Relaxed structures from a DFT study of interstitial Mn in SiC (P63mc)

They can include metastable forms and reference structures, such as a clean host or a free molecule. Learned potentials proposed many of the starting structures, and made any amorphous part.

A periodic cell (C48MnSi48, net moment 3 μB), relaxed in DD-RSH-CAM:
97
Lattice="0 0 10.0772 9.2335 5.3309 0 0 10.6619 0" pbc="T T T"
Si 4.604 2.66 0.015
Si 3.078 5.349 0.014
Si 6.131 5.326 0.013
Si 1.537 8.001 0.011
Si 4.628 7.986 0.018
Si 7.689 7.999 0.01
Si 6.17 10.656 0.017
Si 9.227 10.682 0.015
Si 7.678 13.313 0.012
Mn 1.516 11.536 1.248
C 4.635 2.675 1.899
C 1.522 2.773 1.923
C 0 5.345 1.9
C 3.086 5.342 1.899
C 6.148 5.328 1.899
C 9.153 5.3 1.892
C 1.542 7.965 1.897
C 4.629 7.983 1.902
C 7.663 8.017 1.896
C 3.187 10.591 1.941
C 6.174 10.663 1.901
C 7.693 13.32 1.899
Si 4.61 4.446 2.53
Si 7.662 4.424 2.534
Si 1.541 4.484 2.539
Si 3.091 7.106 2.53
Si 6.147 7.097 2.528
Si 4.662 9.749 2.545
Si 7.701 9.787 2.528
Si 6.158 12.431 2.531
Si 9.224 12.437 2.528
Si 9.157 7.19 2.608
Si 1.591 9.68 2.6
Si 3.139 12.455 2.573
C 3.081 1.778 4.444
C 4.608 4.44 4.423
C 7.681 4.435 4.425
C 1.537 4.461 4.431
C 3.08 7.112 4.425
C 6.157 7.101 4.424
C 4.637 9.76 4.436
C 7.7 9.773 4.423
C 6.151 12.433 4.423
C 9.229 12.444 4.423
C 9.222 7.112 4.459
C 1.539 9.763 4.456
Si 1.54 2.68 5.045
Si 3.078 5.338 5.048
Si 6.146 5.326 5.046
Si 3.094 10.654 5.046
Si 9.232 10.67 5.049
Si 7.687 13.322 5.047
Si 9.221 15.984 5.045
Si 1.54 7.983 5.059
Si 4.623 7.99 5.052
Si 7.681 8.004 5.06
Si 6.163 10.658 5.051
Si 4.622 13.329 5.053
C 1.536 2.674 6.932
C 4.617 2.666 6.936
C 3.076 5.335 6.933
C 6.146 5.327 6.931
C 9.221 5.325 6.931
C 1.539 7.988 6.938
C 4.619 7.991 6.938
C 7.685 8.002 6.937
C 3.084 10.656 6.934
C 6.159 10.66 6.936
C 9.23 10.668 6.935
C 7.686 13.324 6.931
Si 1.537 0.888 7.531
Si 7.676 6.225 7.548
Si 9.229 14.2 7.548
Si 3.083 3.562 7.555
Si 6.153 3.553 7.57
Si 1.538 6.216 7.574
Si 4.613 6.218 7.571
Si 3.08 8.874 7.56
Si 6.151 8.887 7.574
Si 9.223 8.894 7.556
Si 4.626 11.552 7.558
Si 7.692 11.55 7.57
C 1.503 0.888 9.387
C 3.1 3.584 9.443
C 7.643 6.231 9.436
C 9.206 8.917 9.446
C 4.651 11.557 9.447
C 9.217 14.175 9.437
C 6.149 3.552 9.465
C 1.539 6.224 9.467
C 4.612 6.22 9.463
C 3.09 8.853 9.45
C 6.156 8.886 9.467
C 7.691 11.552 9.462
Si 1.54 2.799 10.036
Si 9.105 5.263 9.989
Si 3.196 10.599 10.063

A periodic cell (C48MnSi48, charge -1, net moment 2 μB), relaxed in DD-RSH-CAM with forces of up to 0.16 eV/Å left:
97
Lattice="0 0 10.0772 9.2335 5.3309 0 0 10.6619 0" pbc="T T T"
Si 4.594 2.653 0.017
Si 3.074 5.341 0.015
Si 6.139 5.325 0.012
Si 1.536 8.011 0.016
Si 4.621 7.989 0.017
Si 7.702 7.989 0.015
Si 6.16 10.656 0.016
Si 9.227 10.673 0.016
Si 7.68 13.319 0.012
Mn 1.524 0.882 1.285
C 4.642 2.68 1.902
C 1.539 2.762 1.94
C 3.086 5.34 1.9
C 6.148 5.332 1.9
C 9.165 5.293 1.926
C 1.54 7.954 1.9
C 4.622 7.986 1.901
C 7.655 8.02 1.898
C 3.167 10.611 1.943
C 6.168 10.664 1.901
C 9.228 10.672 1.901
C 7.692 13.321 1.899
Si 4.611 4.448 2.527
Si 7.67 4.428 2.531
Si 1.541 4.474 2.53
Si 3.087 7.103 2.526
Si 6.146 7.1 2.528
Si 4.646 9.759 2.53
Si 7.695 9.785 2.527
Si 6.158 12.431 2.527
Si 9.222 12.436 2.528
Si 9.151 7.18 2.592
Si 1.565 9.671 2.593
Si 3.145 12.475 2.593
C 4.613 4.443 4.424
C 7.683 4.436 4.423
C 1.538 4.466 4.424
C 3.082 7.11 4.424
C 6.158 7.102 4.424
C 4.638 9.76 4.425
C 7.699 9.776 4.424
C 6.154 12.436 4.424
C 9.23 12.444 4.424
C 3.086 1.781 4.455
C 9.224 7.119 4.455
C 1.544 9.76 4.455
Si 1.54 2.686 5.038
Si 0 5.339 5.048
Si 3.078 5.336 5.048
Si 6.153 5.328 5.048
Si 9.225 5.326 5.039
Si 4.624 7.993 5.048
Si 3.098 10.652 5.038
Si 6.161 10.659 5.048
Si 7.691 13.327 5.048
Si 4.624 2.67 5.058
Si 1.541 7.986 5.061
Si 7.685 8.004 5.061
C 1.537 2.676 6.918
C 4.619 2.667 6.938
C 3.078 5.334 6.935
C 6.149 5.328 6.933
C 9.225 5.327 6.921
C 1.537 7.987 6.938
C 4.618 7.992 6.934
C 7.684 8 6.938
C 3.086 10.655 6.917
C 6.158 10.662 6.935
C 9.23 10.666 6.934
C 7.689 13.324 6.933
Si 1.541 0.889 7.531
Si 3.078 3.558 7.56
Si 6.154 3.554 7.574
Si 1.538 6.215 7.575
Si 4.615 6.219 7.572
Si 7.685 6.221 7.557
Si 3.079 8.878 7.558
Si 6.15 8.887 7.575
Si 9.226 8.89 7.557
Si 4.62 11.549 7.561
Si 7.693 11.55 7.572
Si 9.23 14.208 7.557
C 1.535 0.889 9.355
C 3.086 3.574 9.448
C 7.658 6.223 9.441
C 3.085 8.853 9.444
C 9.207 8.911 9.443
C 4.637 11.55 9.448
C 9.217 14.188 9.441
C 6.146 3.55 9.467
C 1.536 6.222 9.466
C 4.614 6.219 9.463
C 6.154 8.883 9.466
C 7.692 11.55 9.463
Si 1.518 2.745 10.029
Si 9.161 5.293 10.017
Si 3.137 10.608 10.035

A periodic cell (C48MnSi48, charge -2, net moment 1 μB), relaxed in DD-RSH-CAM with forces of up to 0.22 eV/Å left:
97
Lattice="0 0 10.0772 9.2335 5.3309 0 0 10.6619 0" pbc="T T T"
Si 4.597 2.655 0.019
Si 0.004 5.335 0.022
Si 3.076 5.336 0.021
Si 6.151 5.329 0.02
Si 1.54 8.01 0.018
Si 4.621 8 0.022
Si 7.706 7.993 0.019
Si 6.159 10.659 0.022
Si 7.69 13.326 0.019
Mn 1.508 0.873 1.288
C 4.627 2.672 1.904
C 1.526 2.802 1.927
C 6.139 5.327 1.906
C 3.083 5.352 1.906
C 1.541 7.981 1.906
C 4.637 7.982 1.905
C 7.68 8.006 1.906
C 3.192 10.584 1.93
C 6.177 10.656 1.906
C 9.232 10.688 1.905
C 7.683 13.315 1.905
C 9.127 15.929 1.885
Si 4.602 4.445 2.529
Si 7.671 4.429 2.518
Si 1.536 4.475 2.525
Si 3.09 7.118 2.528
Si 6.156 7.094 2.527
Si 4.643 9.756 2.525
Si 7.709 9.779 2.528
Si 3.091 12.444 2.546
Si 6.15 12.426 2.528
Si 9.222 12.448 2.527
Si 9.211 7.158 2.591
Si 1.569 9.734 2.59
C 3.078 1.778 4.432
C 4.603 4.441 4.427
C 7.663 4.426 4.419
C 1.535 4.475 4.425
C 3.08 7.115 4.427
C 6.156 7.098 4.428
C 4.643 9.755 4.425
C 7.702 9.773 4.427
C 6.148 12.428 4.426
C 9.224 12.446 4.428
C 9.219 7.109 4.456
C 1.532 9.763 4.455
Si 1.539 2.683 5.026
Si 4.611 2.662 5.046
Si 3.072 5.339 5.05
Si 6.146 5.322 5.049
Si 9.211 5.319 5.029
Si 3.093 10.653 5.024
Si 6.16 10.653 5.05
Si 7.681 13.326 5.048
Si 0.001 5.339 5.052
Si 1.537 7.991 5.056
Si 4.623 7.995 5.053
Si 7.688 7.999 5.057
C 1.536 2.675 6.906
C 4.618 2.667 6.931
C 3.077 5.335 6.937
C 6.147 5.329 6.937
C 9.219 5.324 6.906
C 1.538 7.988 6.938
C 4.616 7.992 6.942
C 7.686 8.001 6.938
C 3.084 10.655 6.905
C 6.158 10.661 6.937
C 9.228 10.665 6.941
C 7.688 13.322 6.936
Si 1.535 0.886 7.535
Si 0.001 3.55 7.567
Si 3.076 3.551 7.561
Si 6.153 3.553 7.577
Si 1.538 6.217 7.578
Si 4.614 6.218 7.579
Si 7.693 6.22 7.558
Si -0.001 8.883 7.558
Si 3.075 8.889 7.567
Si 6.152 8.886 7.579
Si 7.692 11.549 7.579
Si 4.612 11.55 7.561
C 1.527 0.881 9.322
C 3.097 3.576 9.444
C 7.665 6.232 9.441
C 4.646 11.557 9.444
C 9.229 14.187 9.44
C 6.152 3.552 9.47
C 1.542 6.224 9.469
C 4.616 6.222 9.469
C 3.085 8.873 9.455
C 6.161 8.886 9.47
C 9.226 8.899 9.455
C 7.696 11.55 9.469
Si 9.171 5.298 10.027
Si 1.555 2.703 10.056
Si 3.118 10.659 10.057

A periodic cell (C48MnSi48, charge -3), relaxed in DD-RSH-CAM:
97
Lattice="0 0 10.0772 9.2335 5.3309 0 0 10.6619 0" pbc="T T T"
Si 4.584 2.647 0.023
Si 1.54 2.678 0.003
Si 0.003 5.335 0.021
Si 3.072 5.336 0.021
Si 6.155 5.327 0.02
Si 9.222 5.325 0.007
Si 1.538 8.034 0.024
Si 4.62 8 0.022
Si 7.725 7.979 0.023
Si 3.088 10.657 0.003
Si 6.156 10.655 0.021
Si 7.689 13.33 0.021
Mn 1.533 0.886 1.271
C 4.63 2.674 1.903
C 1.543 2.791 1.948
C 6.129 5.322 1.906
C 3.075 5.356 1.906
C 1.537 7.983 1.903
C 4.637 7.985 1.906
C 7.682 8.002 1.901
C 3.187 10.604 1.95
C 6.175 10.648 1.906
C 9.232 10.687 1.906
C 7.673 13.311 1.907
C 9.119 5.265 1.951
Si 3.088 1.785 2.535
Si 4.594 4.443 2.522
Si 7.674 4.433 2.524
Si 1.534 4.456 2.522
Si 3.084 7.124 2.522
Si 6.162 7.091 2.522
Si 9.215 7.112 2.534
Si 1.531 9.758 2.534
Si 4.625 9.765 2.522
Si 7.711 9.771 2.521
Si 6.144 12.42 2.522
Si 9.22 12.454 2.523
C 3.08 1.779 4.431
C 4.602 4.442 4.425
C 7.659 4.423 4.426
C 1.536 4.479 4.424
C 3.081 7.117 4.426
C 6.159 7.097 4.426
C 9.226 7.11 4.429
C 1.536 9.766 4.43
C 4.646 9.753 4.424
C 7.704 9.772 4.425
C 6.147 12.427 4.426
C 9.224 12.448 4.427
Si 1.537 2.681 5.014
Si 4.606 2.66 5.046
Si 0.003 5.34 5.05
Si 3.07 5.341 5.049
Si 6.147 5.321 5.05
Si 9.218 5.323 5.015
Si 1.537 8.005 5.048
Si 4.627 7.995 5.049
Si 7.701 7.991 5.048
Si 3.089 10.653 5.013
Si 6.16 10.651 5.048
Si 7.68 13.326 5.05
C 1.536 2.676 6.898
C 4.617 2.665 6.933
C 3.077 5.336 6.938
C 6.149 5.329 6.939
C 9.224 5.326 6.899
C 1.537 7.993 6.936
C 4.618 7.991 6.939
C 7.69 7.997 6.935
C 3.085 10.654 6.898
C 6.159 10.658 6.937
C 9.229 10.667 6.939
C 7.689 13.322 6.939
Si 1.539 0.889 7.546
Si 0.006 3.55 7.568
Si 3.07 3.549 7.568
Si 6.152 3.552 7.58
Si 1.538 6.222 7.581
Si 4.615 6.218 7.581
Si 7.701 6.216 7.569
Si -0.001 8.893 7.569
Si 3.076 8.892 7.568
Si 6.157 8.882 7.581
Si 4.608 11.546 7.568
Si 7.692 11.549 7.581
C 1.543 0.892 9.319
C 6.146 3.549 9.471
C 3.084 3.574 9.451
C 1.539 6.234 9.471
C 4.617 6.221 9.47
C 7.679 6.217 9.451
C 3.09 8.873 9.452
C 6.167 8.879 9.471
C 9.229 8.903 9.452
C 4.636 11.546 9.451
C 7.695 11.551 9.469
C 9.222 14.204 9.451

A periodic cell (C48MnSi48, net moment 1 μB), relaxed in DD-RSH-CAM:
97
Lattice="0 0 10.0772 9.2335 5.3309 0 0 10.6619 0" pbc="T T T"
Si 1.528 2.647 0.036
Si 3.07 5.318 0.019
Si 6.149 5.33 0.017
Si 4.601 7.99 0.017
Si 9.222 10.649 0.017
Si 3.056 10.66 0.037
Si 6.142 10.658 0.019
Si 7.692 13.319 0.017
Si 9.211 15.978 0.012
C 1.532 2.654 1.938
C 3.07 5.312 1.908
C 6.145 5.338 1.905
C 1.528 7.917 1.87
C 4.593 7.991 1.906
C 7.625 8.021 1.871
C 9.218 10.641 1.906
C 3.063 10.659 1.94
C 6.137 10.661 1.909
C 7.696 13.311 1.906
C 4.684 13.364 1.868
C 9.183 15.961 1.891
Si 3.216 1.857 2.517
Si 1.526 4.43 2.549
Si 4.62 4.458 2.542
Si 3.073 7.08 2.539
Si 6.121 7.107 2.539
Si 9.094 7.137 2.5
Si 1.494 9.63 2.499
Si 7.67 9.779 2.539
Si 6.172 12.431 2.542
Si 9.217 12.406 2.539
Si 7.669 15.088 2.535
Si 4.6 9.766 2.55
Mn 1.571 11.562 3.398
C 1.531 4.442 4.437
C 4.623 4.45 4.435
C 3.069 7.096 4.432
C 6.143 7.112 4.433
C 4.613 9.765 4.437
C 7.681 9.77 4.432
C 6.166 12.437 4.435
C 9.232 12.423 4.433
C 7.674 15.091 4.43
C 3.172 1.831 4.476
C 9.166 7.117 4.452
C 1.514 9.707 4.45
Si 1.55 2.675 5.066
Si 3.077 5.321 5.057
Si 6.151 5.338 5.055
Si 1.534 7.978 5.063
Si 4.603 7.991 5.057
Si 7.678 7.999 5.064
Si 3.093 10.664 5.067
Si 6.148 10.663 5.058
Si 9.223 10.65 5.057
Si 4.649 13.344 5.08
Si 7.699 13.316 5.055
Si 9.196 15.97 5.073
C 3.073 5.319 6.945
C 6.15 5.33 6.942
C 4.604 7.99 6.945
C 6.145 10.66 6.946
C 9.223 10.651 6.945
C 7.693 13.32 6.942
C 1.532 2.654 6.951
C 1.534 7.979 6.951
C 7.679 7.997 6.951
C 3.067 10.658 6.952
C 4.628 13.332 6.966
C 9.224 15.985 6.954
Si 3.076 3.545 7.579
Si 1.533 6.202 7.573
Si 4.609 6.213 7.575
Si 7.683 6.22 7.573
Si 3.069 8.878 7.577
Si 6.14 8.884 7.573
Si 9.225 8.877 7.577
Si 1.53 11.543 7.58
Si 4.61 11.55 7.58
Si 7.687 11.543 7.575
Si 6.164 14.218 7.579
Si 9.23 14.202 7.573
C 3.069 3.542 9.478
C 1.531 6.195 9.463
C 4.607 6.212 9.471
C 7.682 6.219 9.464
C 3.067 8.881 9.475
C 6.133 8.887 9.463
C 9.226 8.874 9.475
C 1.522 11.539 9.479
C 4.603 11.545 9.479
C 7.685 11.542 9.471
C 6.166 14.219 9.466
C 9.229 14.202 9.464
Si 1.53 7.97 10.067
Si 7.669 7.999 10.067
Si 4.626 13.331 10.067

A periodic cell (C48MnSi48, net moment 3 μB), relaxed in DD-RSH-CAM:
97
Lattice="0 0 10.0772 9.2335 5.3309 0 0 10.6619 0" pbc="T T T"
Si 1.53 2.663 0.013
Si 3.073 5.319 0.018
Si 6.151 5.33 0.017
Si 4.603 7.99 0.017
Si 3.073 10.652 0.013
Si 6.145 10.66 0.018
Si 9.223 10.65 0.017
Si 7.693 13.321 0.017
Si 9.224 15.985 0.012
C 1.532 2.686 1.894
C 3.076 5.318 1.906
C 6.149 5.333 1.906
C 1.53 7.918 1.874
C 4.601 7.986 1.906
C 7.625 8.025 1.874
C 3.094 10.641 1.894
C 9.219 10.65 1.906
C 6.146 10.664 1.906
C 7.695 13.318 1.906
C 4.673 13.358 1.874
C 9.203 15.973 1.895
Si 1.529 4.438 2.535
Si 4.619 4.454 2.543
Si 3.077 7.081 2.542
Si 6.124 7.103 2.541
Si 9.108 7.166 2.486
Si 1.528 9.632 2.485
Si 4.61 9.765 2.535
Si 7.673 9.783 2.541
Si 6.169 12.432 2.543
Si 9.214 12.412 2.541
Si 3.186 12.499 2.472
Si 7.681 15.095 2.537
Mn 1.53 0.882 3.5
C 4.618 4.442 4.434
C 1.528 4.451 4.429
C 3.068 7.087 4.434
C 6.136 7.108 4.432
C 4.62 9.758 4.428
C 7.673 9.773 4.433
C 6.157 12.438 4.434
C 9.225 12.42 4.432
C 7.67 15.088 4.43
C 9.148 7.14 4.484
C 1.525 9.682 4.484
C 3.138 12.473 4.485
Si 1.531 2.709 5.085
Si 3.078 5.319 5.056
Si 6.147 5.335 5.055
Si 1.53 7.959 5.075
Si 4.6 7.983 5.054
Si 7.659 8.004 5.074
Si 3.113 10.63 5.085
Si 6.147 10.665 5.055
Si 9.216 10.651 5.054
Si 4.637 13.337 5.078
Si 7.695 13.315 5.055
Si 9.179 15.96 5.087
C 3.074 5.32 6.943
C 6.15 5.328 6.942
C 4.605 7.988 6.941
C 6.146 10.661 6.943
C 9.223 10.653 6.941
C 7.691 13.32 6.942
C 1.53 2.663 6.96
C 1.532 7.973 6.958
C 7.672 7.999 6.958
C 3.074 10.652 6.961
C 4.621 13.328 6.961
C 9.225 15.986 6.96
Si 3.078 3.55 7.578
Si 1.533 6.199 7.575
Si 4.611 6.213 7.574
Si 7.683 6.22 7.575
Si 3.071 8.869 7.577
Si 6.137 8.886 7.575
Si 9.218 8.883 7.577
Si 1.533 11.544 7.579
Si 4.616 11.548 7.578
Si 7.688 11.544 7.574
Si 6.161 14.216 7.576
Si 9.23 14.202 7.576
C 3.077 3.547 9.47
C 1.532 6.196 9.464
C 4.61 6.214 9.471
C 7.685 6.219 9.468
C 3.068 8.873 9.468
C 6.134 8.888 9.465
C 9.22 8.879 9.468
C 1.533 11.545 9.475
C 4.613 11.55 9.47
C 7.688 11.544 9.471
C 6.165 14.219 9.465
C 9.23 14.205 9.468
Si 1.531 7.97 10.067
Si 7.67 7.999 10.068
Si 4.627 13.331 10.066

A periodic cell (C48MnSi48, charge +5), relaxed in DD-RSH-CAM with forces of up to 0.14 eV/Å left:
97
Lattice="0 0 10.0772 9.2335 5.3309 0 0 10.6619 0" pbc="T T T"
Si 0.022 0.021 0.004
Si 0.008 5.343 0.011
Si 3.091 5.343 0.01
Si 6.169 5.349 0.011
Si 4.625 8.01 0.01
Si 6.165 10.679 0.011
Si 7.709 13.343 0.011
C 0.045 0.035 1.942
C 1.54 2.647 1.935
C 4.714 2.731 1.852
C 3.084 5.319 1.891
C 6.178 5.354 1.892
C 1.54 7.902 1.855
C 4.597 8.012 1.891
C 7.603 8.059 1.854
C 3.052 10.685 1.933
C 6.14 10.686 1.892
C 9.229 10.653 1.893
C 7.718 13.349 1.893
Si 3.25 1.887 2.4
Si 9.065 7.225 2.433
Si 1.548 9.585 2.44
Si 1.54 4.467 2.548
Si 4.643 4.488 2.527
Si 3.099 7.084 2.527
Si 6.12 7.122 2.528
Si 4.631 9.777 2.548
Si 7.676 9.818 2.528
Si 9.22 12.417 2.528
Si 6.2 12.453 2.527
Si 7.697 4.454 2.553
Mn 1.572 0.927 3.366
C 0.011 1.764 4.409
C 3.046 1.766 4.398
C 4.604 4.446 4.411
C 7.672 4.441 4.429
C 1.534 4.474 4.426
C 3.075 7.122 4.413
C 6.155 7.11 4.413
C 1.526 9.805 4.411
C 4.632 9.769 4.426
C 7.696 9.78 4.414
C 6.145 12.442 4.411
C 9.228 12.454 4.413
Si 4.631 2.683 5.041
Si 1.531 7.982 5.045
Si 7.668 8.013 5.044
Si 1.518 2.761 5.107
Si 3.075 5.35 5.052
Si 6.137 5.336 5.052
Si 9.159 5.296 5.11
Si 4.614 7.988 5.052
Si 3.139 10.612 5.109
Si 6.16 10.667 5.052
Si 9.215 10.681 5.053
Si 7.681 13.326 5.052
C 4.607 2.669 6.92
C 3.083 5.338 6.929
C 6.156 5.344 6.928
C 1.539 8.013 6.924
C 4.615 8.003 6.929
C 7.701 8.001 6.925
C 6.157 10.676 6.929
C 9.231 10.671 6.931
C 7.699 13.335 6.929
C 1.537 2.674 6.953
C 9.229 5.338 6.957
C 3.077 10.67 6.954
Si 1.526 0.892 7.576
Si 3.07 3.569 7.577
Si 6.148 3.562 7.557
Si 1.526 6.221 7.56
Si 4.605 6.224 7.576
Si 7.678 6.225 7.58
Si 3.071 8.879 7.577
Si 6.14 8.891 7.559
Si 9.214 8.898 7.577
Si 4.615 11.553 7.578
Si 7.681 11.556 7.577
Si 9.22 14.215 7.58
C 6.169 3.57 9.435
C 1.539 6.213 9.441
C 6.143 8.902 9.44
C 1.541 0.9 9.46
C 0 3.558 9.465
C 3.079 3.558 9.464
C 4.617 6.227 9.458
C 7.7 6.231 9.469
C 0.005 8.897 9.468
C 3.074 8.895 9.464
C 4.612 11.563 9.465
C 7.693 11.56 9.459
Si 4.651 2.693 10.046
Si 7.679 8.026 10.049
Si 1.545 2.671 10.075
Si 1.55 7.982 10.051
Si 3.077 10.678 10.075

A periodic cell (C48MnSi48, charge +5, net moment 4 μB), relaxed in DD-RSH-CAM with forces of up to 0.14 eV/Å left:
97
Lattice="0 0 10.0772 9.2335 5.3309 0 0 10.6619 0" pbc="T T T"
Si 0.006 5.344 0.007
Si 3.094 5.343 0.006
Si 6.17 5.349 0.01
Si 4.624 8.009 0.007
Si 6.167 10.682 0.006
Si 7.71 13.344 0.01
C 4.709 2.729 1.844
C 1.541 7.886 1.844
C 7.592 8.069 1.844
C 1.536 2.673 1.9
C 3.089 5.32 1.889
C 6.18 5.355 1.894
C 4.597 8.009 1.89
C 3.071 10.671 1.903
C 6.143 10.692 1.889
C 9.226 10.653 1.89
C 7.719 13.351 1.895
C 0.044 0.036 1.954
Si 3.24 1.882 2.39
Si 9.065 7.253 2.405
Si 1.57 9.569 2.409
Si 1.545 4.472 2.536
Si 4.644 4.484 2.525
Si 3.101 7.08 2.526
Si 6.12 7.125 2.528
Si 4.636 9.779 2.537
Si 7.673 9.823 2.526
Si 9.221 12.415 2.529
Si 6.196 12.457 2.525
Si 7.695 4.453 2.556
Mn 1.516 0.886 3.465
C 3.044 1.767 4.394
C 4.603 4.443 4.41
C 7.665 4.435 4.432
C 1.534 4.481 4.421
C 3.077 7.119 4.413
C 6.154 7.109 4.415
C 9.219 7.132 4.412
C 1.544 9.758 4.413
C 4.639 9.765 4.422
C 7.695 9.782 4.413
C 6.139 12.441 4.41
C 9.224 12.451 4.415
Si 4.633 2.686 5.053
Si 1.515 2.781 5.124
Si 3.077 5.346 5.054
Si 6.131 5.337 5.059
Si 9.137 5.285 5.128
Si 1.53 7.954 5.063
Si 4.612 7.987 5.054
Si 7.645 8.026 5.061
Si 3.155 10.598 5.123
Si 6.159 10.67 5.054
Si 9.214 10.678 5.054
Si 7.678 13.319 5.058
C 4.608 2.669 6.923
C 3.083 5.341 6.928
C 6.155 5.343 6.933
C 1.538 8.006 6.933
C 4.617 8.002 6.929
C 7.695 8.004 6.932
C 6.159 10.675 6.929
C 9.23 10.673 6.929
C 7.697 13.335 6.933
C 1.537 2.681 6.959
C 9.231 5.339 6.962
C 3.082 10.666 6.958
Si 1.533 0.896 7.574
Si 3.077 3.57 7.577
Si 6.154 3.564 7.56
Si 1.53 6.212 7.563
Si 4.608 6.225 7.576
Si 7.676 6.229 7.583
Si 3.073 8.874 7.578
Si 6.135 8.898 7.563
Si 9.212 8.902 7.578
Si 4.621 11.558 7.577
Si 7.685 11.557 7.576
Si 9.223 14.211 7.584
C 6.174 3.575 9.438
C 1.541 6.208 9.44
C 6.138 8.907 9.44
C 1.548 0.904 9.455
C 3.086 3.564 9.458
C 4.622 6.228 9.459
C 7.705 6.235 9.473
C 0.01 8.901 9.473
C 3.076 8.89 9.461
C 9.228 8.896 9.46
C 4.62 11.567 9.459
C 7.696 11.565 9.459
Si 4.655 2.696 10.04
Si 1.551 7.974 10.041
Si 7.674 8.031 10.041
Si 0.029 0.025 10.075
Si 1.548 2.683 10.061
Si 3.088 10.675 10.062

A periodic cell (C48MnSi48, charge +4, net moment 1 μB), relaxed in DD-RSH-CAM:
97
Lattice="0 0 10.0772 9.2335 5.3309 0 0 10.6619 0" pbc="T T T"
Si 0.003 5.34 0.006
Si 3.084 5.341 0.006
Si 6.163 5.346 0.006
Si 4.619 8.008 0.006
Si 6.159 10.676 0.006
Si 7.703 13.34 0.006
C 4.715 2.732 1.845
C 1.536 7.89 1.849
C 7.593 8.062 1.849
C 0.042 0.034 1.942
C 1.534 2.643 1.936
C 3.082 5.317 1.894
C 6.177 5.355 1.894
C 4.593 8.011 1.893
C 9.226 10.648 1.893
C 3.047 10.683 1.936
C 6.137 10.687 1.894
C 7.717 13.348 1.894
Si 3.26 1.892 2.406
Si 9.047 7.235 2.436
Si 1.547 9.563 2.436
Si 4.641 4.485 2.526
Si 3.094 7.08 2.528
Si 6.114 7.121 2.527
Si 7.67 9.817 2.527
Si 9.215 12.411 2.528
Si 6.195 12.453 2.526
Si 1.537 4.465 2.552
Si 7.691 4.451 2.554
Si 4.626 9.775 2.552
Mn 1.575 0.92 3.327
C 0.016 1.771 4.402
C 3.05 1.772 4.397
C 4.607 4.448 4.413
C 7.674 4.441 4.432
C 1.536 4.476 4.431
C 3.077 7.124 4.415
C 6.158 7.111 4.415
C 1.532 9.805 4.402
C 4.636 9.77 4.431
C 7.699 9.78 4.415
C 6.146 12.443 4.413
C 9.229 12.455 4.415
Si 4.633 2.686 5.048
Si 1.535 7.983 5.05
Si 1.524 2.762 5.112
Si 6.141 5.338 5.056
Si 9.164 5.301 5.106
Si 3.081 5.351 5.055
Si 4.619 7.991 5.055
Si 7.672 8.016 5.05
Si 3.145 10.616 5.111
Si 6.165 10.67 5.055
Si 9.22 10.682 5.056
Si 7.684 13.327 5.055
C 4.608 2.67 6.926
C 3.082 5.339 6.933
C 6.155 5.344 6.933
C 1.539 8.013 6.929
C 4.615 8.002 6.933
C 7.701 8.002 6.929
C 6.157 10.675 6.933
C 9.23 10.671 6.933
C 7.697 13.334 6.933
C 1.537 2.677 6.955
C 9.23 5.338 6.954
C 3.079 10.668 6.954
Si 1.532 0.895 7.569
Si 3.076 3.57 7.577
Si 6.155 3.565 7.557
Si 1.532 6.22 7.558
Si 4.61 6.226 7.576
Si 7.682 6.227 7.578
Si 3.076 8.881 7.577
Si 6.144 8.895 7.558
Si 9.22 8.901 7.578
Si 4.62 11.556 7.577
Si 7.687 11.558 7.576
Si 9.224 14.217 7.578
C 6.17 3.572 9.439
C 1.539 6.213 9.441
C 6.141 8.902 9.441
C 1.541 0.899 9.456
C -0.001 3.558 9.469
C 3.079 3.559 9.468
C 4.617 6.228 9.464
C 7.7 6.232 9.471
C 0.005 8.898 9.471
C 3.073 8.896 9.469
C 4.613 11.563 9.467
C 7.694 11.56 9.464
Si 4.648 2.692 10.039
Si 1.544 7.977 10.043
Si 7.673 8.024 10.043
Si 0.018 0.019 10.073
Si 1.542 2.666 10.067
Si 3.072 10.678 10.067
